Calculated properties

RPBE + transition-state theory with a kT/h prefactor gives a Si3≡Si• dangling bond near the HfSiO4/Si(001) interface (0.5 Å into the Si from interface 2, the lower (001) face of Si against HfSiO4, total charge 0, reaction: Si-H + HF → Si-F + H2) (remark: one path at one site in one model; not checked against measurements) a common logarithm of the forward rate coefficient in s⁻¹, with zero-point correction, at 125 °C of -1.8, a common logarithm of the forward rate coefficient in s⁻¹, with zero-point correction, at 400 °C of 4.4, a log10(k_rev/s⁻¹) with zero-point energy correction at 125 °C of -9.4 and a log10(k_rev/s⁻¹) with zero-point energy correction at 400 °C of 0.0.
RPBE + transition-state theory with a kT/h prefactor predicts that a Si dangling bond (backed by three Si, a centre of the Pb family) near the interface of SiO2 layer on Si0.75Ge0.25(110) strained to match silicon in-plane (0.7 Å into the Si0.75Ge0.25 from interface 2, total charge 0, reaction: Si• + HF → Si-F + H) (remark: one path at one site in one model; the released atom ends up bonded, not free; not checked against measurements) has a common logarithm of the forward rate coefficient in s⁻¹, with zero-point correction, at 125 °C of 5.6, a common logarithm of the forward rate coefficient in s⁻¹, with zero-point correction, at 400 °C of 8.8, a log10(k_rev/s⁻¹) with zero-point energy correction at 125 °C of -0.4 and a log10(k_rev/s⁻¹) with zero-point energy correction at 400 °C of 5.3.
HISS + transition-state theory with a kT/h prefactor predicts that an O vacancy near the interface of GeO2 on Ge(001) (5.1 Å into the amorphous GeO2 from interface 2, total charge 0, reaction: Ge-Ge + HF → Ge-F + H-Ge) (remark: one path at one site in one model; may include a change elsewhere in the stack; not checked against measurements) has a common logarithm of the forward rate coefficient in s⁻¹, with zero-point correction, at 125 °C of -1.0, a common logarithm of the forward rate coefficient in s⁻¹, with zero-point correction, at 400 °C of 4.9, a log10(k_rev/s⁻¹) with zero-point energy correction at 125 °C of -16.7 and a log10(k_rev/s⁻¹) with zero-point energy correction at 400 °C of -4.4.
r2SCAN + transition-state theory with a kT/h prefactor gives an O vacancy near the interface of SiO2 on Si(110) (0.7 Å into the amorphous SiO2 from interface 1, total charge 0, reaction: Si-Si + H2 → Si-H + H-Si) (remark: one path at one site in one model; may include a change elsewhere in the stack; not checked against measurements) a common logarithm of the forward rate coefficient in s⁻¹, with zero-point correction, at 125 °C of -6.0, a common logarithm of the forward rate coefficient in s⁻¹, with zero-point correction, at 400 °C of 1.9, a log10(k_rev/s⁻¹) with zero-point energy correction at 125 °C of -15.8 and a log10(k_rev/s⁻¹) with zero-point energy correction at 400 °C of -3.9.
HISS + transition-state theory with a kT/h prefactor gives Ge DB with Ge_2O backbonding near the Al2O3/Ge(001) interface (0.3 Å into the Ge from interface 2, the lower (001) face of Ge against Al2O3, total charge 0, reaction: Ge-H + HF → Ge-F + H2) (remark: one path at one site in one model; the reactants have a lower arrangement; not checked against measurements) a common logarithm of the forward rate coefficient in s⁻¹, with zero-point correction, at 125 °C of -5.1 and a common logarithm of the forward rate coefficient in s⁻¹, with zero-point correction, at 400 °C of 2.5.
r2SCAN + transition-state theory with a kT/h prefactor gives V_O defect in the interface region of a-HfO2 on a-SiO2, interface model 2 (5.3 Å into the amorphous SiO2 from interface 1, total charge 0, reaction: Si-Si + H2 → Si-H + H-Si) (remark: one path at one site in one model; not checked against measurements) a common logarithm of the forward rate coefficient in s⁻¹, with zero-point correction, at 125 °C of -10.4, a common logarithm of the forward rate coefficient in s⁻¹, with zero-point correction, at 400 °C of -0.7, a log10(k_rev/s⁻¹) with zero-point energy correction at 125 °C of -23.3 and a log10(k_rev/s⁻¹) with zero-point energy correction at 400 °C of -8.3.